Within r2SCAN+D3(BJ), rocksalt CsCl is found to have a νH of 0.323, a longitudinal sound speed in the polycrystalline material of 2.684 km s⁻¹, a transverse acoustic velocity vT in polycrystalline form of 1.373 km s⁻¹ and a θD from elastic constants of 131.9 K. Experimentally, CsCl (CsCl structure, Pm-3m) has a transverse speed of sound of 1.585 km/s (polycrystal, derived from elastic constants and density, VRH average). Experimentally, CsCl (CsCl type, Pm-3m) has a Poisson's ratio of 0.265 (286 K, Hill average from single-crystal constants, ultrasonic pulse) and a longitudinal speed of sound of 2.809 km/s (298 K, Hill average from single-crystal constants, ultrasonic pulse). Experimentally, CsCl (Pm-3m) has a Debye temperature of 175 K.
CuNbO3 (space group C2/m) was studied in SevenNet-0 (machine-learned potential), where its ΔEf equals -1.9 eV atom⁻¹.
Ru2Pt2GeSi3 (space group Pm) was studied in PBE, where its average distance from the Ru site to its 10 nearest neighbors equals 2.698 angstrom.
TaNbW2 (space group C2/m) (C2/m order with 67% unlike pairs) was studied in revPBE (remark: doubtful: it includes the strain energy of another functional's geometry), where its ΔEf equals 0.0 eV atom⁻¹.
Within PBE, HfTi2C3 (space group C2/m) (-2% uniaxial strain along [100]) is found to have an atomic volume of 11 Å^3/atom.
GeS2 (space group Ibam) (-1.2% biaxial strain in the (001) plane) was studied in SCAN, where its electron band mass equals 0.61 m₀.
Within PBE, Ga2AlN2P (space group P3m1) (+1.5% biaxial strain in the (0001) plane, other dimensions held) is found to have a density of states within about 0.4 eV of the Fermi energy of 0.062 states/eV per atom, an E_strain of 5.631 meV per atom and a half-trace of the in-plane stress tensor (compression negative) of 4.141 GPa.
Within PET-OMat-S (machine-learned potential), Zn2NiO3 (space group P-3m1) is found to have a compression modulus of 173 GPa.
Within PBEsol, Y6ScAlN8 (space group P2/m) is found to have a crystal density of 5.642 g/cm3, a mean distance to the closest neighbouring atom of 2.339 angstrom, a lattice constant a of 5.816 angstrom, a unit cell dimension b of 3.340 angstrom, a c-axis lattice parameter of 11.03 angstrom and a ∠(a, c) of the conventional cell of 99.77 degrees.
Within r²SCAN, Ti3C2Ge (space group P63/mmc) (at 3 GPa) is found to have an atomic volume of 12 Å^3/atom.
A 2D sheet of BN was studied in r²SCAN (remark: without LO-TO splitting), where its ω_max(Γ) equals 1371 cm-1.
Within PBEsol, Mg14CuFeO16 (space group P4/mmm) is found to have a density of states within about 0.4 eV of the Fermi energy of 0.197 states/eV per atom and a maximum local spin moment of 3.749 Bohr magnetons.
LiBeP (space group P4/nmm) was studied in GW (G0W0 from LDA), where its calculated direct gap Eg,dir equals 2.475 eV.
Within LDA, La2RuAlO6 (space group P4/mmm) (at 3 GPa) is found to have a calculated electronic band gap of 0.0 eV.
FePtAuNi (space group Pmmm) was studied in PET-OMat-S (machine-learned potential), where its atomic volume equals 14 Å^3/atom.
hexagonal CsMgCl3 (space group P63/mmc) (-0.75% uniaxial strain along [0001]) was studied in PBE, where its electron band mass equals 0.38 m₀.